DFT results

According to r2SCAN ΔSCF on r2SCAN+rVV10 geometries, a C atom (in C12H29N3Ta; bonded to 2 H, N and C; one of 4 alike) of the adsorbed product of the step O-H* + Ta(NtBu)(NEt2)3 → O-Ta(NtBu)(NEt2)2* + HNEt2 on hydroxylated monoclinic ZrO2(-111), with 4.5 bridging OH per nm² (coverage 0.75 per nm²) (remark: its lab check passed, but had no case like this; the product may have lower forms) has an E_B(C 1s) (adsorbate-free surface E_vac = 0, calibrated to one experimental line) of 290.13 eV.

According to LAK ΔSCF on r2SCAN geometries, a Zn atom (neighbours O at 1.97, 1.99 and 2.01 Å; H at 1.70 Å; nearest metal Zn at 2.60 Å; 1.7 Å from the defect) at an O vacancy with one H 4.8 Å away (charge -1; as H on metal; the missing O was bonded to 1 In and 2 Zn; the metals nearest to the vacant site are In at 1.4 Å, Zn at 2.0 Å, Zn at 2.5 Å, Zn at 3.1 Å and Zn at 3.3 Å) in amorphous indium gallium zinc oxide with an atomic ratio of In:Ga:Zn = 1:1:2 (remark: not checked against measurements; a learned potential made the glass; metals trap two of the electrons, and in HSE06 such forms are almost never as stable as charge +1; without the cell's charged background, about 0.2 eV higher per unit of positive charge) has a Zn 2p core-level shift (CLS) from the mean Zn binding energy in the pristine film of -0.04 eV.

According to LAK on r2SCAN geometries, an O atom (bonded to 4 In at 2.10 to 2.25 Å) in a-InGaO (In:Ga = 3:1) (defect-free quenched configuration #5) (remark: such values missed their lab check; a learned potential made the glass) has a ¹⁷O C_Q of -2.10 MHz.

At the HISS level, K incorporated on the Ga sublattice (K_Ga) in beta-gallium oxide (on Ga bonded to 6 O at 2.00 Å on average, magnetization 1 μB per cell at charge +1 and 0 μB per cell at charge 0) (remark: the same atoms are lower as another defect; the host also self-traps holes; such values missed their lab check) shows a vertical emission energy for radiative capture of a hole by the defect in charge state 0 of 0.37 eV and a vertical optical transition energy for hole ionization at q = +1 of 3.11 eV.